Formula, Symmetry, Case, Theory, Remark, Result, lab value
CaHf2Pt2, I4/mmm, -, DFT (PBEsol), -, E_form -0.83 eV atom⁻¹, -
PtAgZn2, Fm-3m, -, AM05, -, electronic DOS in a window of about ±0.2 eV centered on the Fermi energy 0.290 states/eV per atom; mean carrier speed at the Fermi energy 11.61 10⁵ m/s, -
PdAuSn4, P4/mmm, -, r2SCAN meta-GGA, -, ρ_0 × λ (∥ c) 11.30 10⁻¹⁶ Ω m², -
monoclinic SrMgAsO4F, C2/c, -, HSE06 hybrid DFT, -, calculated energy band gap 6.20 eV, -
monoclinic SiO2, P21, -, r2SCAN meta-GGA, -, total (electronic + ionic) dielectric constant 3.9, SiO2 (phase not stated): static permittivity = 3.9
rhombohedral MgGa2SiO6, R3, -, DD-r2SCANH, -, calculated energy band gap 7.21 eV, -
tetragonal La4Zn2O, I4/mmm, -, HSE12s, -, mean atomic volume 27.4 A^3/atom, -
hexagonal Hf2SnN, P63/mmc, same cell size and shape as Ti2SnN, r2SCAN meta-GGA, -, ρ(300 K) 11.5 μΩ-cm, -
orthorhombic TaWNb2P4, Fmm2, same cell size and shape as TaWMo2P4, r2SCAN meta-GGA, -, electronic DOS in a window of about ±0.2 eV centered on the Fermi energy 0.281 states/eV per atom, -
tetragonal Mg2GeSiN4, I-4, -, r2SCAN+D3(BJ)-ATM, without LO-TO splitting, highest phonon wavenumber at q = 0 (without LO–TO splitting) 833 cm⁻¹, -
α-MoB2, -, -, WC, -, electronic DOS in a window of about ±0.4 eV centered on the Fermi energy 0.488 states/eV per atom, -
rhombohedral Pd2Ag3, R-3m, -, PET-OMat-S (machine-learned potential), -, stiffness matrix element C44 32.90 GPa; Poisson's ratio ν_H in the Hill approximation 0.345; longitudinal acoustic velocity (polycrystalline average) 3.961 km s⁻¹; v_t (polycrystal) 1.927 km s⁻¹; Debye temperature (elastic) 252.5 K, -